First-principles data

Within PBEsol, silicon(IV) oxide [No. 15] is found to have a lattice constant a of 8.886 Å, a lattice constant b of 4.954 Å, a lattice constant c of 8.888 Å, a density of 2.201 g/cm³, a mean distance to the nearest neighbour of 1.615 Å and a β of the conventional cell of 112.1 °. Experiment gives SiO2 (amorphous, fused quartz fiber) a density of 2.2 g/cm³.